DFT results

reaction Ir(hfac)* + O* → Ir(CF3C(O)CC(CF3)O)* + OH* on Ir(211), hfac: hexafluoroacetylacetonate
functional: harmonic transition-state theory on r²SCAN+rVV10//rev-vdW-DF2
remark: the same calculation in rev-vdW-DF2 missed its lab check on barriers
log10 of the forward reaction rate per site in s⁻¹ at unit coverages and 200 °C: -2.0
log10 of the forward reaction rate per site in s⁻¹ at unit coverages and 300 °C: 0.7
log10 of the forward reaction rate per site in s⁻¹ at unit coverages and 400 °C: 2.6
log10 of the reverse rate coefficient in s⁻¹ per surface site at 300 °C, for unit coverages of the reacting species: 1.6

the reaction cyclo[C(CHCH3)CHCHCHCH]* + O* → cyclo[C(CHCH2)CHCHCHCH]* + OH* on Rh(111)
functional: harmonic transition-state theory on optB88-vdW//rev-vdW-DF2
remark: the same calculation in rev-vdW-DF2 missed its lab check on barriers
log10 of the forward reaction rate per site in s⁻¹ at unit coverages and 200 °C: -1.1
log10 of the forward reaction rate per site in s⁻¹ at unit coverages and 300 °C: 1.3
log10 of the forward reaction rate per site in s⁻¹ at unit coverages and 400 °C: 3.0
log10 of the reverse rate coefficient in s⁻¹ per surface site at 300 °C, for unit coverages of the reacting species: 3.0

reaction iPr-dad* → CH3CH(CH3)NCHCHNC(CH3)CH3* + H* on Al/Co-terminated CoAl(110), iPr-dad: 1,4-diisopropyl-1,4-diazabutadiene
functional: harmonic transition-state theory on optB88-vdW//rev-vdW-DF2
remark: the same calculation in rev-vdW-DF2 missed its lab check on barriers
log₁₀ of the forward rate constant kf (s⁻¹) at 200 °C: 5.9
log₁₀ of the forward rate constant kf (s⁻¹) at 300 °C: 7.0
log₁₀ of the forward rate constant kf (s⁻¹) at 400 °C: 7.9
log10 of the reverse rate coefficient in s⁻¹ per surface site at 300 °C, for unit coverages of the reacting species: 5.7
log10 of the reactive sticking coefficient at 300 °C: 0.0

surface step [AlH(acac)]_ads → [AlH]_ads + [acac]_ads on the Al/Rh-terminated (110) facet of RhAl, acac: acetylacetonate
functional: harmonic transition-state theory on rev-vdW-DF2
remark: this method missed its lab check on barriers; the saddle has no imaginary mode on a rigid slab; DFT didn't follow the whole path
log₁₀ of the forward rate constant kf (s⁻¹) at 200 °C: -9.0
log₁₀ of the forward rate constant kf (s⁻¹) at 300 °C: -5.5
log₁₀ of the forward rate constant kf (s⁻¹) at 400 °C: -3.0
log10 of the reverse rate coefficient in s⁻¹ per surface site at 300 °C, for unit coverages of the reacting species: 8.1

AlF2I(ads) → AlFI(ads) + F(ads) on Al-terminated Al3Ta(110)
functional: harmonic transition-state theory on rev-vdW-DF2
remark: this method missed its lab check on barriers
log₁₀ of the forward rate constant kf (s⁻¹) at 200 °C: 5.2
log₁₀ of the forward rate constant kf (s⁻¹) at 300 °C: 6.6
log₁₀ of the forward rate constant kf (s⁻¹) at 400 °C: 7.5
log10 of the reverse rate coefficient in s⁻¹ per surface site at 300 °C, for unit coverages of the reacting species: 12.8
log10 of the reactive sticking coefficient at 300 °C: 0.0

the reaction Ru(Me-amd)2(CO)2* + H* → Ru(Me-amd)(CO)2* + HMe-amd* on Ru(0001) precovered with 10.1 H per nm², 1.59 nm² cell, HMe-amd: N,N'-dimethylacetamidine, Me-amd: N,N'-dimethylacetamidinate
functional: harmonic transition-state theory on rev-vdW-DF2
remark: this method missed its lab check on clean surfaces' barriers; the search may have missed a lower arrangement of the layer; the barrier may be too low, as DFT didn't follow the whole path; DFT didn't follow the whole path; may be too fast, as any rise to the separated fragments isn't counted
log10 of the forward reaction rate per site in s⁻¹ at unit coverages and 200 °C: 3.4
log10 of the forward reaction rate per site in s⁻¹ at unit coverages and 300 °C: 5.0
log10 of the forward reaction rate per site in s⁻¹ at unit coverages and 400 °C: 6.2

dissociation of adsorbed CH3C(C)(CH3)NH2 into adsorbed CH3C(C)(CH2)NH2 and H on Co(0001)
functional: harmonic transition-state theory on rev-vdW-DF2
remark: this method missed its lab check on barriers; the barrier may be too low, as DFT didn't follow the whole path
log₁₀ of the forward rate constant kf (s⁻¹) at 200 °C: 1.5
log₁₀ of the forward rate constant kf (s⁻¹) at 300 °C: 3.4
log₁₀ of the forward rate constant kf (s⁻¹) at 400 °C: 4.8
log10 of the reverse rate coefficient in s⁻¹ per surface site at 300 °C, for unit coverages of the reacting species: 5.3

reaction Ti(CH3NCH2)* → Ti* + CH3NCH2* on Si-terminated TiSi(210) (axes b < c < a)
functional: harmonic transition-state theory on r²SCAN+rVV10//rev-vdW-DF2
remark: the same calculation in rev-vdW-DF2 missed its lab check on barriers
log₁₀ of the forward rate constant kf (s⁻¹) at 200 °C: 0.6
log₁₀ of the forward rate constant kf (s⁻¹) at 300 °C: 2.8
log₁₀ of the forward rate constant kf (s⁻¹) at 400 °C: 4.4
log10 of the reverse rate coefficient in s⁻¹ per surface site at 300 °C, for unit coverages of the reacting species: 9.2